First-principles data

We ran PBEsol on r²SCAN geometries on Li on Nb's site in NbN (P-6m2) (remark: not checked against measurements) and found that its solution energy of Li relative to bulk Li and bulk Nb is 2.29 eV.

We ran DD-r²SCAN on the Ca(Al)-Ca(Al) associate in sapphire (aluminum oxide) (in its lowest form at each charge) (remark: the pair may not be bound; not checked against measurements) and found that its lowest of the three principal elastic dipole components, charge -2, Fermi level pinned to the VBM (positive = lattice dilation) is 19.9 eV, its median eigenvalue of Pij for q = -2 and EF = Ev (positive = lattice expansion) is 54.4 eV and its largest principal elastic dipole component, q = -2, Fermi level referenced to and set at the VBM (positive sign for lattice dilation) is 58.0 eV.

We ran harmonic transition-state theory on r²SCAN+rVV10//rev-vdW-DF2 on the reaction Mo(Cp)* → Mo* + (Cp)* on Mo(110) (remark: the same calculation in rev-vdW-DF2 missed its lab check on barriers; an adsorbate's ring lies on the surface, and has nearly left its metal) and found that its log10 of the forward rate constant in s⁻¹ at 200 °C is 10.7, its log10 of the forward rate constant in s⁻¹ at 300 °C is 11.1 and its log10 of the forward rate constant in s⁻¹ at 400 °C is 11.3.

When the second intermediate in the aqueous cleavage of the Si-Si bond of SiF-Si at a corner of a ten-atom cage cut from silicon and capped with H, as on a (111) face (a cluster model of silicon) by NH2O⁻ (3 further explicit waters, etchant at 1 mol/L, associative path; at this point: with the bond broken and a new group on the center) is calculated with ωB97M-V/SMD//B3LYP-D4, the q_IAO(central Si) is 1.10 e and the intrinsic atomic orbital (IAO) charge of the departing silicon is -0.30 e.

We ran r²SCAN on r²SCAN+rVV10 geometries on an O atom (bonded to C, and to Si of the surface; O-C 1.33 Å, O-surface Si 1.71 Å; one of 2 alike) of intact adsorbed dicobalt hexacarbonyl tert-butylacetylene on bare β-Si3N4(0001) (coverage 0.67 per nm²) (remark: the surface is metastable, as it has a lower form; partly dissociated, with a bond stretched by over 18%; at best metastable, as a reacted form is lower; a bond of the surface opens) and found that its ground-state Bader charge of O is -1.35 e and its range (max − min) of O 1s shifts over like atoms in the initial-state approximation is 0.17 eV.

We ran DD-PBE0 on r²SCAN geometries on a single Ag impurity in organosilicate low-k glass (SiCOH) with one methyl group for each three Si (charge +1, Fermi level at mid-gap, mean over cells' lowest sites) (remark: not checked against measurements; the glass is a bond-switching model) and found that its solution energy referenced to the isolated Ag atom is -1.15 eV.

We ran PBEsol ΔSCF on r²SCAN+rVV10 geometries on a surface O atom (bonded to H and 2 Zr, and to Ta of the adsorbate; 0.1 Å above the adsorbate-free surface's top heavy atom) beside the adsorbed product of the step O-H* + Ta(NtBu)(NEt2)3 → O-Ta(NtBu)(NEt2)2* + HNEt2 on hydroxylated (001) surface of monoclinic ZrO2 with 7.5 bridging OH groups per nm² (coverage 0.93 per nm²) (remark: its lab check passed, but had no case like this; the product may have lower forms) and found that its BE(O 1s) relative to E_vac of the surface prior to adsorption (single-line experimental calibration) is 536.99 eV and its O 1s CLS relative to the substrate component is 1.85 eV.

We ran DFT (r2SCAN) on an O atom (bonded to 2 Ga and 1 Zn; 2.81 Å from the defect) at interstitial H (charge -1; as H on metal; nearest metals Zn at 1.6 Å, Ga at 1.9 Å, Ga at 3.0 Å, Ga at 3.1 Å and Ga at 3.2 Å) in amorphous In-Ga-Zn-O (In:Ga:Zn = 1:2:1) (remark: such values missed their lab check; a learned potential made the glass; usually not the lowest form at this charge) and found that its ¹⁷O C_Q is 5.08 MHz and its EFG tensor asymmetry is 0.64.

We ran DD-PBE0 on HSE06 geometries on the v(Hf)-S(O) associate in monoclinic hafnia (charge -1, spin 1/2, on the O site with 3 Hf at a mean 2.08 Å, about C1 symmetry, nucleus: O with 3 Hf at 2.03 to 2.18 Å, 5.01 Å from the atom with the most spin) (remark: this charge is never the stable one; the sign means little, as η is near 1) and found that its ¹⁷O quadrupolar coupling constant CQ is 0.79 MHz.

When interstitial Ag in MgZn3Se4 (P-43m) (an ordered alloy, in the growth that favours it most, with chemical potentials relative to the elements of 0 eV for Ag) is calculated with r²SCAN with HSE06 band edges + a hydrogenic model with r²SCAN's band mass (remark: a lower state may be missing; not checked against measurements), the defect formation energy ΔHD,q (q = 0, EF = EV) is 2.74 eV.

When the aqueous conversion of [MnI(H2O)5]⁺ (octahedral, sextet) to [MnI(H2O)4]⁺ (trigonal bipyramidal, sextet) (balanced by liquid water) is calculated with r²SCAN-D4/SMD//B3LYP-D4 with no outer waters (remark: not checked against measurements), the ΔG° at 25 °C is 12.1 kJ mol⁻¹.

When the protolytic elimination of CH4 from Al(CH3)3 + PH3 to form Al(CH3)2(PH2) in the gas phase is calculated with PW6B95-D3(BJ)//ωB97X-D3(BJ), the reaction enthalpy ΔHr (298 K) is -54.0 kJ mol⁻¹.

We ran HISS on one Cl atom replacing one O atom in a-InGaZnO4 at a reduced density of 5.24 g/cm³ (at an O site originally bonded to Ga at 1.86 Å, Ga at 1.90 Å, Zn at 2.03 Å, Zn at 2.27 Å, Fermi level at the conduction band minimum, against ½Cl2 and ½O2) (remark: a learned potential made the glass; not checked against measurements; one site in one model; it settled at another place or with other bonds; includes a lasting rearrangement of the glass) and found that its energy required to form the defect in charge state +1 is 2.03 eV.

When the Cl(C)-B(C) associate in 4H-silicon carbide (P63mc, No. 186) (4H polytype, charge +2, on the C site with 4 Si at 1.88 to 1.90 Å and the C site with 4 Si at 1.89 Å, atom: Cl with 4 Si at 2.25 to 2.33 Å, part of the defect) is calculated with HSE06 ΔSCF on r²SCAN geometries (remark: such values missed their lab check, which had only other elements), the Cl 2p XPS chemical shift vs. Cl on the C site (q = +3) is -0.38 eV.

We ran r²SCAN molecular dynamics on the recoil ejection of Cl from the surface of rearranged amorphous SiO2 with free OH, then modified by adding 0.7 HCl per nm² (kick along the outward normal to the Cl atom, which has 1 Cl-Si bond to the surface and lies 0.33 Å below the highest atom, 1.45 nm² cell at 0 K, one trajectory after a recoil of 6.906 eV) (remark: a learned potential made the glass) and found that its instantaneous Ek of Cl in the surface-normal direction at 8.74 fs is 6.09 eV, its instantaneous Ek of Cl in the surface-normal direction at 17.74 fs is 4.70 eV, its instantaneous Ek of Cl in the surface-normal direction at 29.74 fs is 3.13 eV, its instantaneous Ek of Cl in the surface-normal direction at 41.74 fs is 2.02 eV, its instantaneous Ek of Cl in the surface-normal direction at 59.74 fs is 1.25 eV and its instantaneous Ek of Cl in the surface-normal direction at 80.74 fs is 0.87 eV.

We ran rev-vdW-DF2 on an ordered monolayer of the sulfonic acid C10H5F17O3S (R-SO3H → RSO3* + ½ H2, R = 1H,1H,2H,2H-perfluorodecyl) on bare (100)-oriented TiN surface (remark: this kind of calculation missed its lab check) and found that its packing density with the lowest energy per molecule among 2.8, 3.2 and 3.74 is 2.80 molecules/nm².

When CuPd (Pm-3m) (in tension along [100], other stresses relaxed) is calculated with DFT (r2SCAN) (remark: past the first instability in r2SCAN), the Cauchy stress at 7.5% tensile strain is 1.71 GPa, the Cauchy stress at 8.8% tensile strain is 1.68 GPa and the Cauchy stress at 10% tensile strain is 1.43 GPa.

When Sc substituting for Hf in a stack of monoclinic HfO2(010) sandwiched between Mo(110) electrodes with 5.6 extra O atoms/nm² (3.2 Å from the electrode's outer plane at interface 1, in the monoclinic HfO2, at a site bonded to 7 O, 9.4×10¹³ per cm²) is calculated with LAK (remark: one site in one model), the Bader charge transfer from defect to electrode, in electrons gained by the electrode is -0.39 and the Bader effective charge of the Sc atom (negative = electrons gained) is 2.15 e.

When Al/Ru-terminated RuAl(110) with adsorbed RuF5 is calculated with rev-vdW-DF2, the shortest ruthenium-ruthenium bond from adsorbate to surface is 2.29 Å, the minimum adsorbate–surface Ru–Al distance is 3.08 Å, the minimum adsorbate–surface F–Al distance is 1.82 Å and the longest Ru-F bond length in the adsorbate is 2.14 Å.

When Cr at the coincidence interface of Mo(110) with Ta-terminated WC-type TaN(0001) (one solute atom per 1.05 nm², matched at 15:14 surface cells, rotated by 0.4°, TaN strained by 1.4% and -0.7%) is calculated with DFT-PBEsol (remark: the same calculation in r2SCAN missed its lab check; an idealized interface, with no sites tried inside the TaN), the free-surface minus interface segregation energy per solute atom (Rice-Wang, negative = embrittling), with the solute on the Mo fracture surface is 0.17 eV.

When Be on Ga's site next to P on N's site in wurtzite GaN (P63mc) (charge 0, spin 1/2, about Cs symmetry) is calculated with PBEsol on HSE06 geometries, the integrated spin density summed over all Be sites is 0.06 electrons, the integrated spin density summed over all Ga sites is 0.07 electrons, the integrated spin density summed over all N sites is 0.50 electrons and the integrated spin density summed over all P sites is 0.38 electrons.

We ran HSE06 at r²SCAN's lattice on the H(i)-Ca(Al) associate in wurtzite aluminum nitride (P63mc, No. 186) (charge +1, C1 symmetry, local vibrational mode: the 3rd highest of 3, a bend or wag of H across its bond to N) and found that its harmonic vibrational frequency is 1022 cm-1.

When an O atom (bonded to 3 Zn; 3.62 Å from the defect) at an O vacancy (charge 0; the missing O was bonded to 2 In and 1 Zn; nearest metals In at 1.7 Å, In at 2.2 Å, Zn at 2.4 Å, In at 3.0 Å and In at 3.1 Å) in amorphous In-Ga-Zn oxide (In:Ga:Zn = 2:1:3) is calculated with HSE06 on r²SCAN geometries (remark: such values missed their lab check; a learned potential made the glass), the ¹⁷O C_Q is 5.17 MHz.

We ran DFT (r2SCAN) on P-site-doped GaP (F-43m) with 7.7×10²⁰ Se atoms per cm³ (3.12% of that sublattice) (periodic array of neutral dopants, at the undoped r2SCAN lattice) (remark: the same calculation in HSE06 missed its lab check) and found that its relative change in optical effective mass due to spin-orbit coupling for the undoped host with rigid bands at the same electron density is 0.0 %.

When Ir(CH2CHCHCH)* → Ir* + CH2CHCHCH* on the Ir(100) surface is calculated with rev-vdW-DF2 (remark: this method missed its lab check), the transition-state energy relative to the adsorbed reactant is 0.71 eV.

We ran LAK on r²SCAN geometries on an H atom (neighbours Zn at 1.69 Å (which has 5 O), Ga at 1.77 Å (4 O); nearest O at 2.34 and 2.58 Å) at an O vacancy holding one H (charge -1; as H on metal; the missing O was bonded to 1 In, 2 Ga and 1 Zn; nearest metals Ga at 1.8 Å, In at 1.9 Å, Ga at 2.3 Å, Zn at 2.3 Å and Ga at 3.5 Å) in amorphous In-Ga-Zn-O (In:Ga:Zn = 3:2:1) (remark: such values missed their lab check, which had only other elements; a learned potential made the glass; metals trap two of the electrons, and in HSE06 such forms are almost never as stable as charge +1) and found that its ²H quadrupole coupling C_Q (eQV_zz/h) is 0.066 MHz and its EFG tensor asymmetry is 0.16.

When P(O) in ζ-niobium(V) oxide (on the 4e site with 2 Nb neighbours at a mean 1.93 Å) is calculated with hybrid DFT (HSE06) (remark: a charge may not be stable; the host's gap is unsure; not checked against measurements), the transition level (4+/-) below Ec is 0.66 eV.

When an O atom (in C5HF6O2; bonded to C, and to Mg of the surface; accepting an H bond from O; one of 2 alike) of reacted hexafluoroacetylacetone (enol) (split into C5HF6O2 (on Mg) and H (on O)) on bare MgO(100) (coverage 0.71 per nm²) is calculated with r²SCAN on r²SCAN+rVV10 geometries (remark: other products may be lower; less sure, as electrons probably drifted into a level that the hole pulls down), the Bader atomic charge q(O) in the core-hole final state, hole charge counted is -0.74 e and the change in adsorbate Bader electron population from the ground state to the core-hole state (overestimates electron transfer) is 0.24.

We ran DFT (r2SCAN) on an O atom (bonded to 2 In and 1 Ga; 3.59 Å from the defect) at an O vacancy (charge +2; the missing O was bonded to 2 In, 1 Ga and 1 Zn; nearest metals In at 1.9 Å, Ga at 2.0 Å, In at 2.6 Å, In at 2.9 Å and Zn at 3.2 Å) in amorphous In-Ga-Zn-O (In:Ga:Zn = 3:1:2) (remark: not checked against measurements; a learned potential made the glass; includes a lasting rearrangement of the glass; without the cell's charged background, about 0.2 eV higher per unit of positive charge; with the core hole its sign may differ) and found that its initial-state contribution to the O 1s binding energy shift from the average over O atoms in the defect-free film is -0.25 eV and its ΔEB(O 1s, initial state) with respect to the same site in the defect-free cell is 0.07 eV.

We ran r²SCAN+rVV10//rev-vdW-DF2 on the elementary step ZrI4(ads) + AlH3(ads) → AlH3I(ads) + ZrI3(ads) on Al-terminated D0_23 ZrAl3(110) (remark: this method puts whole depositions too far uphill) and found that its reaction energy at infinite separation of the adsorbed species is 0.46 eV.

We ran ωB97M-V//ωB97X-D3(BJ) on the gas-phase oxidative addition Rh(hfac)(CO) + N2H4 → Rh(hfac)(NH2)2(CO) (hfac: hexafluoroacetylacetonate) (remark: this method missed its lab check on transition metals' reaction enthalpies) and found that its reaction enthalpy ΔHr (298 K) is -111.5 kJ mol⁻¹, its reaction Gibbs energy ΔrG at 100 °C and 1 bar is -47.7 kJ mol⁻¹, its reaction Gibbs energy ΔrG at 200 °C and 1 bar is -30.7 kJ mol⁻¹, its reaction Gibbs energy ΔrG at 300 °C and 1 bar is -14.1 kJ mol⁻¹ and its reaction Gibbs energy ΔrG at 400 °C and 1 bar is 2.3 kJ mol⁻¹.

When amorphous Ru45Al30C25 (a-Ru45Al30C25) (melt-quenched, atoms at rest) is calculated with r²SCAN + Kubo-Greenwood on PBEsol geometries (remark: this method missed its lab check on glasses; some light atoms bonded to each other; a learned potential made the glass), the ρ(T → 0) is 283 micro-ohm cm.